Computed values

Q: What does r²SCAN give for Cd2SiS4 (P-42m)?
A: The calculated density is 3.76 g/cm3.

Q: What does PBE give for GdCd4O(BO3)3 (Cm, No. 8)?
A: The calculated density is 5.92 g/cm3, the energy relative to the most stable decomposition products is 5 meV per atom and the crystal binding energy relative to isolated atoms is 5.15 eV atom⁻¹.

Q: What does r²SCAN give for ErRhGe (Pnma, No. 62)?
A: The calculated density is 10.42 g/cm3, the energy relative to the most stable decomposition products is -40 meV per atom and the DOS(EF) is 0.38 per eV per atom.

Task: estimate the r²SCAN result for Nb3PS3 (P63/m).
Answer: calculated density 4.90 g/cm3, energy relative to the most stable decomposition products 51 meV per atom, crystal binding energy relative to isolated atoms 5.73 eV atom⁻¹ and DOS(EF) 0.51 per eV per atom

Task: estimate the PBE result for Tl8TeSe3 (R-3m, No. 166).
Answer: calculated density 6.85 g/cm3, energy relative to the most stable decomposition products 21 meV per atom and crystal binding energy relative to isolated atoms 2.53 eV atom⁻¹

Q: What does r2SCAN+rVV10 give for Ni2PdBr6 (P2/m)?
A: The calculated density is 5.23 g/cm3, the energy relative to the most stable decomposition products is 21 meV per atom and the crystal binding energy relative to isolated atoms is 3.15 eV atom⁻¹.

Task: estimate the r²SCAN result for LiAsSe (P2_1/m, No. 11).
Answer: calculated density 3.85 g/cm3, energy relative to the most stable decomposition products 74 meV per atom, crystal binding energy relative to isolated atoms 3.01 eV atom⁻¹ and DOS(EF) 0.01 per eV per atom

Task: estimate the r²SCAN result for Ni7Rh8Al (P-42m, No. 111).
Answer: calculated density 10.47 g/cm3, energy relative to the most stable decomposition products 55 meV per atom, crystal binding energy relative to isolated atoms 5.07 eV atom⁻¹ and DOS(EF) 1.22 per eV per atom

Task: estimate the r2SCAN+rVV10 result for Ba3LaSb3 (R3c, No. 161).
Answer: calculated density 5.64 g/cm3, energy relative to the most stable decomposition products -36 meV per atom and crystal binding energy relative to isolated atoms 4.15 eV atom⁻¹

Q: What does r²SCAN give for K3Al2H9 (P-3m1, No. 164)?
A: The calculated density is 1.65 g/cm3, the energy relative to the most stable decomposition products is 27 meV per atom and the crystal binding energy relative to isolated atoms is 2.47 eV atom⁻¹.

Task: estimate the r²SCAN result for LiCr5Se8 (C2/m, No. 12).
Answer: calculated density 5.31 g/cm3, energy relative to the most stable decomposition products 65 meV per atom, crystal binding energy relative to isolated atoms 3.65 eV atom⁻¹ and DOS(EF) 0.27 per eV per atom

Task: estimate the PBE result for Pb3SF4 (R-3m, No. 166).
Answer: calculated density 7.44 g/cm3, energy relative to the most stable decomposition products 21 meV per atom and crystal binding energy relative to isolated atoms 3.96 eV atom⁻¹

Q: What does r²SCAN give for perovskite calcium manganite (Pnma, No. 62)?
A: The calculated density is 4.64 g/cm3, the energy relative to the most stable decomposition products is 4 meV per atom and the crystal binding energy relative to isolated atoms is 5.39 eV atom⁻¹.

Q: What does r²SCAN give for Sc5MoS9 (R3, No. 146)?
A: The calculated density is 3.27 g/cm3, the energy relative to the most stable decomposition products is 75 meV per atom and the crystal binding energy relative to isolated atoms is 5.38 eV atom⁻¹.

Q: What does r²SCAN give for Nb2FeSi2 (C2/m, No. 12)?
A: The calculated density is 6.91 g/cm3, the energy relative to the most stable decomposition products is 48 meV per atom, the crystal binding energy relative to isolated atoms is 5.93 eV atom⁻¹ and the DOS(EF) is 0.50 per eV per atom.

Q: What does r2SCAN+rVV10 give for Tl5Te3 (I4/mcm, No. 140)?
A: The calculated density is 9.19 g/cm3, the energy relative to the most stable decomposition products is -28 meV per atom, the crystal binding energy relative to isolated atoms is 2.75 eV atom⁻¹ and the DOS(EF) is 0.31 per eV per atom.
In experiments on Tl5Te3 (I4/mcm), the density is 9.29 g/cm³ (Cr5B3 type, X-ray density, X-ray diffraction).

Q: What does r²SCAN give for CaCu2Sn (Fm-3m, No. 225)?
A: The calculated density is 6.57 g/cm3, the energy relative to the most stable decomposition products is 167 meV per atom, the crystal binding energy relative to isolated atoms is 3.49 eV atom⁻¹ and the DOS(EF) is 0.23 per eV per atom.

Q: What does PBE give for Ta5W4Os9Rh2 (I4/m, No. 87)?
A: The calculated density is 18.87 g/cm3, the crystal binding energy relative to isolated atoms is 8.18 eV atom⁻¹ and the DOS(EF) is 0.59 per eV per atom.

Q: What does r²SCAN give for Y2GaAl7 (C2/m, No. 12)?
A: The calculated density is 3.85 g/cm3, the energy relative to the most stable decomposition products is 26 meV per atom, the crystal binding energy relative to isolated atoms is 3.99 eV atom⁻¹ and the DOS(EF) is 0.26 per eV per atom.

Task: estimate the r²SCAN result for Mn3Ni2Sb2 (P-4m2, No. 115).
Answer: calculated density 7.84 g/cm3, energy relative to the most stable decomposition products 94 meV per atom, crystal binding energy relative to isolated atoms 3.67 eV atom⁻¹ and DOS(EF) 0.36 per eV per atom

Q: What does PBE give for CuSCN (copper(I) thiocyanate) (P6_3mc, No. 186)?
A: The calculated density is 2.86 g/cm3, the energy relative to the most stable decomposition products is 270 meV per atom and the crystal binding energy relative to isolated atoms is 4.76 eV atom⁻¹.
As measured, CuSCN (phase not stated) has a density of 2.85 g/cm³ (288 to 298 K).

Q: What does r²SCAN give for Na2MnN (P4/nmm, No. 129)?
A: The calculated density is 1.90 g/cm3, the energy relative to the most stable decomposition products is 30 meV per atom, the crystal binding energy relative to isolated atoms is 2.81 eV atom⁻¹ and the DOS(EF) is 0.36 per eV per atom.

Q: What does PBEsol give for Cd3Fe(SO4)4 (Pm)?
A: The calculated density is 4.47 g/cm3.

Q: What does r²SCAN give for NaAgS (P4/nmm, No. 129)?
A: The calculated density is 4.31 g/cm3 and the crystal binding energy relative to isolated atoms is 2.96 eV atom⁻¹.